Calculated properties

| Formula | System | Functional | Remark | Vertical CTL (0 → +1) referenced to the VBM of a-ZrO2 [eV] | Lattice relaxation energy following the vertical 0 → +1 transition [eV] | Configuration coordinate displacement ΔQ for the +1/0 transition [amu^½ Å] |
|---|---|---|---|---|---|---|
| near-interfacial H_i defect in an a-ZrO2/a-Al2O3 stack | depth of 4.2 Å in amorphous ZrO2 from interface 2, 1 O neighbor(s) in charge state +1, 2 Zr neighbor(s) in charge state -2 | HSE06 | one site in one model; a metastable level; the glass itself may hold the carrier; the H stays a proton, with its electrons on the stack's own atoms; this method missed its lab check; includes rebonding | 3.36 | 1.25 | 13.2 |